Zr2VRu3Si3 (zirconium vanadium ruthenium silicide) (Amm2, no. 38)
functional: PET-OMat-S (machine-learned potential)
remark: without LO-TO splitting
ω_max(Γ): 417 cm^-1

Y-Cd compound YCd3 (Fm-3m, no. 225)
functional: PET-OMat-S (machine-learned potential)
remark: without LO-TO splitting
ω_max(Γ): 147 cm^-1